Computed values

## In$_2$RbTe$_4$ in C2/m
HSE06 hybrid DFT results
theoretical band gap: 1.49 eV

## InNi$_4$Sc in F$\bar{4}$3m
r2SCAN meta-GGA results
shear modulus: 70 GPa
Young's modulus: 184 GPa

## GaZnSbTe in R3m
r2SCAN+rVV10 results
formation energy: -0.34 eV/atom

## KBiO$_3$ (potassium bismuthate) in P$\bar{3}$1c
the study of doping limits (r2SCAN, against HSE06's band edges) results
n-type doping limit below the conduction-band bottom: -1.40 eV
p-type doping limit above the valence-band top: 2.11 eV

## Pt$_2$Dy$_2$O$_7$ in P2$_1$
r2SCAN meta-GGA results
remark: 4f moments left out
net magnetic moment: 0.00 μB/atom

## ordered Cs1.875Li0.125PdI2Cl4 in Cm
HSEsol results
formation energy: -1.22 eV/atom

## SnTe$_2$ (tin ditelluride) in Pa$\bar{3}$, (100) surface plane
r2SCAN meta-GGA results
ionization energy: 4.36 eV

## Cu$_2$MgSc$_2$ (111) surface in P4/mbm
r2SCAN meta-GGA results
work function: 3.55 eV